DFT results

MnSrBa2S4O2 (space group I4/mmm)
functional: GGA-PBEsol
crystal density: 4.368 g cm⁻³
nearest-neighbor distance averaged over all atoms: 2.358 Å
lattice constant a: 7.277 Å
cell parameter along the c axis: 8.291 Å
avg. NN distance (O): 1.665 Å
avg. NN distance (S): 2.372 Å

HgAgCuSiS4 (space group Pc)
functional: HSE
crystal density: 5.227 g cm⁻³
nearest-neighbor distance averaged over all atoms: 2.261 Å
lattice constant a: 6.456 Å
b lattice parameter: 6.743 Å
cell parameter along the c axis: 10.03 Å
conventional unit cell angle β: 129.8 degrees

NbTaHf4Se6Te6 (space group P1)
functional: r²SCAN+D3(BJ)
crystal density: 7.607 g cm⁻³
nearest-neighbor distance averaged over all atoms: 2.690 Å
lattice constant a: 7.518 Å
b lattice parameter: 7.596 Å
cell parameter along the c axis: 9.967 Å
average distance between Ta and its 6 nearest neighbours: 2.706 Å

GaZnMg6 (space group P4/mmm)
functional: GGA-PBEsol
crystal density: 2.939 g cm⁻³
nearest-neighbor distance averaged over all atoms: 3.034 Å
average distance between Ga and its 12 nearest neighbours: 3.043 Å

Zr3S2Te3Se (space group P1)
functional: r²SCAN+D3(BJ)
crystal density: 5.291 g cm⁻³
nearest-neighbor distance averaged over all atoms: 2.682 Å
lattice constant a: 6.660 Å
b lattice parameter: 6.669 Å
cell parameter along the c axis: 7.453 Å
average distance between Se and its 3 nearest neighbours: 2.693 Å

KNa2Au3P2 (space group R-3m)
functional: GGA-PBEsol
crystal density: 6.761 g cm⁻³
nearest-neighbor distance averaged over all atoms: 2.670 Å
lattice constant a: 5.785 Å
cell parameter along the c axis: 18.76 Å
average distance between P and its 3 nearest neighbours: 2.407 Å

SnCdO3 (space group R3c)
functional: GGA-PBEsol
crystal density: 7.421 g cm⁻³
nearest-neighbor distance averaged over all atoms: 2.088 Å
lattice constant a: 5.545 Å
cell parameter along the c axis: 14.07 Å
average distance between Cd and its 3 nearest neighbours: 2.208 Å
expt.: SnCdO3 (perovskite type, Pnma): density = 7.615 g/cm³ (X-ray cell volume)

RhCoTi (space group P2/c)
functional: GGA-PBEsol
crystal density: 9.055 g cm⁻³
nearest-neighbor distance averaged over all atoms: 2.498 Å
lattice constant a: 5.201 Å
b lattice parameter: 7.438 Å
cell parameter along the c axis: 8.215 Å
conventional unit cell angle β: 104.5 degrees

BiMg4Rb4As3 (space group I4mm)
functional: HSE
crystal density: 3.926 g cm⁻³
nearest-neighbor distance averaged over all atoms: 3.032 Å
lattice constant a: 6.647 Å
cell parameter along the c axis: 16.71 Å
average distance between As and its 4 nearest neighbours: 2.740 Å
average distance between Bi and its 4 nearest neighbours: 2.954 Å

GaAl3Pd2Pt2Zr4 (space group Imm2)
functional: r²SCAN
crystal density: 8.993 g cm⁻³
nearest-neighbor distance averaged over all atoms: 2.699 Å
lattice constant a: 4.514 Å
b lattice parameter: 11.70 Å
cell parameter along the c axis: 7.821 Å
average distance between Ga and its 11 nearest neighbours: 2.868 Å

Sn11Si (space group C2)
functional: HSE
crystal density: 6.234 g cm⁻³
nearest-neighbor distance averaged over all atoms: 2.769 Å
lattice constant a: 9.500 Å
b lattice parameter: 9.437 Å
cell parameter along the c axis: 7.929 Å
conventional unit cell angle β: 91.40 degrees

Ni8Co4FeMn (space group Cm)
functional: r²SCAN
crystal density: 8.905 g cm⁻³
nearest-neighbor distance averaged over all atoms: 2.470 Å
lattice constant a: 28.54 Å
b lattice parameter: 2.483 Å
cell parameter along the c axis: 4.301 Å
conventional unit cell angle β: 92.83 degrees

Sc2CrReCSi2 (space group P1)
functional: GGA-PBEsol
crystal density: 6.459 g cm⁻³
nearest-neighbor distance averaged over all atoms: 2.164 Å
avg. NN distance (Re): 1.946 Å

AgCu3Pt6W2 (space group I4mm)
functional: r²SCAN
crystal density: 17.40 g cm⁻³
nearest-neighbor distance averaged over all atoms: 2.682 Å
lattice constant a: 3.943 Å
cell parameter along the c axis: 22.55 Å
average distance between Cu and its 12 nearest neighbours: 2.728 Å
average distance between Ag and its 12 nearest neighbours: 2.790 Å

Ge2SnCl4F4 (space group C2/m)
functional: r²SCAN+rVV10
crystal density: 3.533 g cm⁻³
nearest-neighbor distance averaged over all atoms: 2.100 Å
lattice constant a: 9.464 Å
b lattice parameter: 8.818 Å
cell parameter along the c axis: 5.484 Å
conventional unit cell angle β: 98.29 degrees

Ba2CaB2Se5S (space group P1)
functional: HSE
crystal density: 4.242 g cm⁻³
nearest-neighbor distance averaged over all atoms: 2.252 Å
lattice constant a: 6.816 Å
b lattice parameter: 6.867 Å
cell parameter along the c axis: 8.290 Å
avg. NN distance (S): 1.801 Å

CoCuCr2O8 (space group C2/m)
functional: GGA-PBEsol
crystal density: 4.396 g cm⁻³
nearest-neighbor distance averaged over all atoms: 1.698 Å
lattice constant a: 8.023 Å
b lattice parameter: 5.376 Å
cell parameter along the c axis: 6.217 Å
conventional unit cell angle β: 92.80 degrees

ZnAgCr4Te5Se3 (space group Cm)
functional: r²SCAN
crystal density: 6.053 g cm⁻³
nearest-neighbor distance averaged over all atoms: 2.589 Å
lattice constant a: 13.58 Å
b lattice parameter: 7.883 Å
cell parameter along the c axis: 7.814 Å
conventional unit cell angle β: 124.5 degrees

WMo2La3N6 (space group C2/m)
functional: r²SCAN
crystal density: 8.412 g cm⁻³
nearest-neighbor distance averaged over all atoms: 2.173 Å
lattice constant a: 9.091 Å
b lattice parameter: 5.713 Å
cell parameter along the c axis: 6.717 Å
conventional unit cell angle β: 97.21 degrees

Nb4Ti3Ta2 (space group Fmmm)
functional: r²SCAN
crystal density: 9.140 g cm⁻³
nearest-neighbor distance averaged over all atoms: 2.804 Å
lattice constant a: 4.689 Å
b lattice parameter: 9.667 Å
cell parameter along the c axis: 14.06 Å
average distance between Ta and its 8 nearest neighbours: 2.842 Å

Hg6Cd4Se4Te5S (space group Pm)
functional: GGA-PBEsol
crystal density: 7.045 g cm⁻³
nearest-neighbor distance averaged over all atoms: 2.672 Å
lattice constant a: 7.700 Å
b lattice parameter: 4.455 Å
cell parameter along the c axis: 18.31 Å
conventional unit cell angle β: 97.93 degrees

RbNbI5Cl (space group P1)
functional: GGA-PBEsol
crystal density: 4.660 g cm⁻³
nearest-neighbor distance averaged over all atoms: 2.755 Å
lattice constant a: 6.778 Å
b lattice parameter: 6.912 Å
cell parameter along the c axis: 6.947 Å
avg. NN distance (Cl): 2.342 Å

Ag3PO3 (space group R3c)
functional: r²SCAN
crystal density: 7.023 g cm⁻³
nearest-neighbor distance averaged over all atoms: 1.930 Å
lattice constant a: 8.004 Å
cell parameter along the c axis: 10.29 Å
average distance between P and its 3 nearest neighbours: 1.561 Å

MoW2ZrSe5S3 (space group Pm)
functional: r²SCAN+D3(BJ)
crystal density: 7.044 g cm⁻³
nearest-neighbor distance averaged over all atoms: 2.486 Å
lattice constant a: 5.799 Å
b lattice parameter: 3.324 Å
cell parameter along the c axis: 12.79 Å
conventional unit cell angle β: 91.20 degrees

La2TeS2 (space group Fddd)
functional: HSE
crystal density: 4.491 g cm⁻³
nearest-neighbor distance averaged over all atoms: 2.956 Å
lattice constant a: 8.495 Å
b lattice parameter: 12.87 Å
cell parameter along the c axis: 25.40 Å
average distance between Te and its 4 nearest neighbours: 3.229 Å

Li4CaAsP (space group P2/m)
functional: GGA-PBEsol
crystal density: 2.414 g cm⁻³
nearest-neighbor distance averaged over all atoms: 2.586 Å
lattice constant a: 7.408 Å
b lattice parameter: 4.276 Å
cell parameter along the c axis: 7.940 Å
conventional unit cell angle β: 108.1 degrees

Cd6NiMn (space group P4/mmm)
functional: GGA-PBEsol
crystal density: 9.208 g cm⁻³
nearest-neighbor distance averaged over all atoms: 2.901 Å
lattice constant a: 5.863 Å
cell parameter along the c axis: 4.134 Å
average distance between Cd and its 12 nearest neighbours: 2.929 Å

Sr3BaO8 (space group Pmm2)
functional: GGA-PBEsol
crystal density: 4.056 g cm⁻³
nearest-neighbor distance averaged over all atoms: 1.829 Å
lattice constant a: 4.966 Å
b lattice parameter: 5.340 Å
cell parameter along the c axis: 8.155 Å
average distance between Sr and its 8 nearest neighbours: 2.559 Å

Ni5Al3 (space group Cmmm)
functional: GGA-PBEsol
crystal density: 6.870 g cm⁻³
nearest-neighbor distance averaged over all atoms: 2.427 Å
lattice constant a: 6.571 Å
b lattice parameter: 7.394 Å
cell parameter along the c axis: 3.726 Å
average distance between Ni and its 8 nearest neighbours: 2.483 Å
expt.: density = 6.7 g/cm³

Sr4SiGeO8 (space group Pc)
functional: HSE
crystal density: 4.716 g cm⁻³
nearest-neighbor distance averaged over all atoms: 1.911 Å
lattice constant a: 5.788 Å
b lattice parameter: 7.169 Å
cell parameter along the c axis: 11.06 Å
conventional unit cell angle β: 117.3 degrees

SnZr4SiGe2 (space group Cm)
functional: r²SCAN
crystal density: 6.976 g cm⁻³
nearest-neighbor distance averaged over all atoms: 2.707 Å
lattice constant a: 10.95 Å
b lattice parameter: 7.990 Å
cell parameter along the c axis: 9.001 Å
conventional unit cell angle β: 127.4 degrees

UCs2I2Br4 (space group I4/mmm)
functional: GGA-PBEsol
crystal density: 4.967 g cm⁻³
nearest-neighbor distance averaged over all atoms: 3.071 Å
lattice constant a: 7.948 Å
cell parameter along the c axis: 11.40 Å
avg. NN distance (Br): 2.739 Å
avg. NN distance (I): 2.995 Å